First-principles data

At the r2SCAN ΔSCF on r2SCAN+rVV10 geometries level, a C atom (in C5H5MgO3; bonded to H and 2 C; C-C 1.36 to 1.46 Å) of the adsorbed product of the step O-Mg(C5H5)* + O3 → O-Mg(C5H5O3)* (earlier: MgCp2 binds at O-H and loses Cp as CpH) on hydroxylated (111) surface of MgO with a bridging OH coverage of 13.1 nm⁻² (coverage 1.09 per nm²) (remark: its lab check passed, but had no case like this; the product may have lower forms) shows an EB(C 1s) (adsorbate-free surface E_vac = 0, calibrated to one experimental line) of 287.81 eV.
At the DD-r2SCAN level, the Y_Zr–V_O complex in monoclinic zirconium(IV) oxide (in its lowest form at each charge) (remark: the supercell may bias an open shell's anisotropy; not checked against measurements) shows a minimum principal component of the elastic dipole tensor for q = 0 (positive = expansive) of 3.9 eV, an intermediate eigenvalue of the elastic dipole tensor in charge state 0 (positive for lattice expansion) of 4.2 eV and a largest principal value of the elastic dipole tensor in charge state 0 (positive for lattice expansion) of 8.0 eV.
At the harmonic transition-state theory on RPBE//rev-vdW-DF2 level, the reaction NiCp(NO)* → Ni(cyclo[CCHCHCHCH])(NO)* + H* on Ni/Si-terminated NiSi(111) precovered with 1.9 (Cp) per nm² (1.54 nm² cell) (remark: may be too fast, as any rise to the separated fragments isn't counted) shows a log10(k1/s⁻¹), forward step, T = 200 °C of -3.2, a log10(k1/s⁻¹), forward step, T = 300 °C of -0.4, a log10(k1/s⁻¹), forward step, T = 400 °C of 1.5 and a log10 of the reactive sticking coefficient at 300 °C, neglecting site blocking by the layer of -9.1.
According to rev-vdW-DF2, SiHCl2 on Si-terminated tetragonal MoSi2(112) in the presence of preadsorbed chlorine (8.1 × 10¹⁴ atoms/cm²) (1.24 nm² cell) (remark: the surface itself rearranges; the layer rearranges into a lower form than its reference; the layer has a lower arrangement that the search missed; may include a further rebuilding of the surface) has a net Bader charge of the adsorbate of 0.03 e, a work function change upon adsorption, ΔΦ of 0.08 eV and a wavenumber of the stiffest harmonic adsorbate mode of 2200 cm-1.
According to DD-PBE0 on HSE06 geometries, the Ca_Ga–Li_Ga complex in hexagonal gallium mononitride (charge -2, spin 1/2, about Cs symmetry, nucleus: Ga with 4 N at 1.92 to 1.96 Å, 4.65 Å from the atom with the most spin, mean of 2 alike) has a CQ(⁶⁹Ga) of 4.77 MHz and an atomic spin population (Voronoi partitioning) of 0.002 electrons.
At the r2SCAN+rVV10 level, a short-circuited capacitor of tetragonal P4mm PbZr0.5Ti0.5O3(001) with TiC(001) electrodes (17 cation planes thick, ending in (Zr,Ti)O2, ordered alloy, rock-salt TiC strained to fit the film, abrupt single-domain model, planes counted from the interface that the polarization points away from) (remark: not checked against measurements; the electrode is strained by up to 7.7%) shows a mean QTAIM charge of the cations in cation plane 1 of 2.40 e, a mean QTAIM charge of the cations in cation plane 2 of 1.41 e, a mean QTAIM charge of the cations in cation plane 3 of 2.46 e, a mean QTAIM charge of the cations in cation plane 4 of 1.40 e, a mean QTAIM charge of the cations in cation plane 5 of 2.46 e and a mean QTAIM charge of the cations in cation plane 6 of 1.40 e.
At the PBEsol on r2SCAN geometries level, vacancy-mediated beryllium diffusion in trimolybdenum silicide (Mo3Si) (Pm-3n, No. 223) (on Mo's site, paired with a vacancy of Mo) (remark: not checked against measurements; an upper bound; activation energies built on it missed their lab check) shows a migration barrier in all three dimensions of 1.48 eV and an E_saddle,max (solute hops) − E_min (solute–vacancy pair) of 0.46 eV.
According to HSE06, Mo on Al's site in GaAlSb2 (P-4m2) (an ordered alloy) has an emission FWHM at room temperature for electron capture in charge state +1 of 0.23 eV.
According to r2SCAN, Co substituting for Cu at the Σ5 (310)[001] symmetric tilt grain boundary in θ-CuAl2 (1.1 solute atoms per nm²) (remark: may include another fault beside the boundary) has a shortest Co–Al interatomic distance of 2.30 Å, a shortest Co–Cu interatomic distance of 2.38 Å, a Bader-analysis charge state of the cobalt solute (negative = electrons gained) of -3.66 e and a solute-induced expansion normal to the boundary (relative to the clean boundary) of -0.02 Å.
At the r2SCAN level, an O atom (bonded to 3 Ga; 2.81 Å from the defect) at an O vacancy (charge +2; the missing O was bonded to 2 Ga and 1 Zn; nearest metals Zn at 2.2 Å, Ga at 2.7 Å, Ga at 3.3 Å, Ga at 3.5 Å and Zn at 3.5 Å) in non-crystalline Ga-Zn oxide of metal composition Ga:Zn = 2:1 (remark: such values missed their lab check; a learned potential made the glass) shows a ¹⁷O quadrupolar coupling constant C_Q of 6.06 MHz and a η (EFG) of 0.28.
At the RPBE//rev-vdW-DF2 level, the reaction AlCpCl2* → AlCpCl* + Cl* on Al/Co-terminated CoAl(110) (remark: an adsorbate's ring lies on the surface, and has nearly left its metal) shows an activation barrier relative to the adsorbed reactant of 0.11 eV.
At the HISS level, the P_Si–P_Si complex in α-quartz silicon(IV) oxide (P3_221, No. 154) (net spin 1 μB at charge +1 and 0 μB at charge 0) (remark: one charge is never the lowest (negative U); such values missed their lab check) shows a vertical emission energy for radiative capture of an electron by the defect in charge state +1 of 1.87 eV, a vertical optical ionization energy, electron to the conduction band, initial charge state 0 of 6.75 eV, a vertical transition energy for radiative hole capture, initial charge state 0 of 2.22 eV and a vertical optical ionization energy, hole to the valence band, initial charge state +1 of 7.10 eV.